(11-20) HfZr2NbN4 surface (R-3m), 6.4 Å thick by optB88-vdW => density of states within about 0.2 eV of the Fermi level 0.537 states/eV per atom